Calculated properties

According to HISS, the (11-20) face of Au5In2Sb2 [P-3m1, no. 164] (6.1 Å film) has a theoretical band gap of 0.0 eV.